First-principles data

1. single Ru adatom on Cu(111) with 0.25 ML Pd substituted into the top layer: transition-state theory on RPBE with r²SCAN+rVV10's prefactor (remark: not checked against measurements; the added element's arrangement is assumed) k_hop per path along the easiest direction (T = 25 °C) 2.6e+09 s⁻¹, k_hop per path along the easiest direction (T = 100 °C) 9.5e+09 s⁻¹, k_hop per path along the easiest direction (T = 250 °C) 4.1e+10 s⁻¹
2. individual Ir ad-atom on Ir(111) whose topmost layer has one in four atoms replaced by Ga: transition-state theory on RPBE with r²SCAN+rVV10's prefactor (remark: not checked against measurements; the added element's arrangement is assumed) k_hop per path along the easiest direction (T = 25 °C) 7.6e+06 s⁻¹, k_hop per path along the easiest direction (T = 100 °C) 1e+08 s⁻¹, k_hop per path along the easiest direction (T = 250 °C) 2e+09 s⁻¹, k_hop per path along the easiest direction (T = 400 °C) 1e+10 s⁻¹